In the lab, SiC (β (cubic), F-43m) shows a bulk modulus of 224 GPa. Calculations on SiC [P3m1, trigonal] with Tersoff (force field) yield a bulk modulus B of 241 GPa.
Measurements on unstrained CaCl2 (deformed rutile, Pnnm) find a static permittivity of 10.5. With PBEsol, we obtain for orthorhombic CaCl2 [Pnnm, orthorhombic] (+2% biaxial strain in the (100) plane, other dimensions held) a total (electronic + ionic) dielectric constant of 7.3.